DFT results

orthorhombic ZrTa2Tc2Os (Cmmm, no. 65)
functional: PBEsol
resistivity ρ at 300 K: 4.7 uOhm cm

rhombohedral Ac2Al2I (R-3m, no. 166)
functional: r2SCAN
resistivity ρ at 300 K: 28.7 uOhm cm

cubic WTc2Sn (Fm-3m, no. 225)
functional: r2SCAN
resistivity ρ at 300 K: 24.1 uOhm cm

tetragonal ZrNbTc (I4mm, no. 107)
functional: r2SCAN
resistivity ρ at 300 K: 11.6 uOhm cm

cubic CuSe2 (copper diselenide) (Pa-3, no. 205)
functional: r2SCAN
resistivity ρ at 300 K: 54.6 uOhm cm

tetragonal ScWTcOs (P4/nmm, no. 129)
functional: r2SCAN
resistivity ρ at 300 K: 10.3 uOhm cm

hexagonal YbHg2 (P6/mmm, no. 191)
functional: PBEsol
resistivity ρ at 300 K: 22.5 uOhm cm

SrMg2Pd2 (I4/mmm)
functional: r2SCAN
resistivity ρ at 300 K: 6.4 uOhm cm